DFT results

At the r²SCAN level, Pd3Pt2Au3 in Immm, #71 shows a Re εr at 633 nm wavelength of -13 and an imaginary dielectric function ε2(633 nm) of 18. According to r²SCAN, TbFe2Zn20 in Fd-3m, #227 has an electron occupation of the 5d subshell per terbium atom of 3.6, a terbium 5d band centre (filled states only, Fermi level at zero) of -1.84 eV, an electron occupation of the 3d subshell per iron atom of 7.2, an iron 3d band centre (filled states only, Fermi level at zero) of -1.83 eV, an electron occupation of the 3d subshell per zinc atom of 10 and a zinc 3d band centre (filled states only, Fermi level at zero) of -7.50 eV. At the r²SCAN level, CaYPtAu in Amm2, #38 shows an atomic volume of 23.3 Å^3/atom. According to r²SCAN, Mg3Au4 in I4/mmm has a nearest-neighbour Mg–Au distance of 2.77 Å. According to r²SCAN, RuRhPd2 in R3m, #160 has an average Bader charge of Ru of 0.18 e, an average Bader charge of Rh of -0.02 e and an average Bader charge of Pd of -0.08 e. According to r²SCAN, Y2ScIr4Ga3 in P-4m2, #115 has an unscreened Drude plasma frequency ħω_p of 3.59 eV, a minimum unscreened plasma energy over polarizations of 3.21 eV, an energy of the lowest-lying plasmon of 14.56 eV, a solar absorptance αs (opaque) of 47 %, a luminous transmittance T_lum for a 10 nm thin film of 25 % and an energy width ΔE of the hyperbolic window of 0.00 eV. According to r2SCAN+U, Li2MnNpO6 in P1, #1 has a site-averaged Mn spin moment (incl. induced contributions) of 4 Bohr magnetons. At the r2SCAN+rVV10 level, C10H12N4OS in P-1, #2 shows a G of 7.3 GPa, an elastic modulus (E) of 18.8 GPa, a Poisson ratio of 0.29, a calculated density of 1.52 g/cc, a bulk modulus −V(∂P/∂V) of 13.0 GPa and an A^U of 5.5.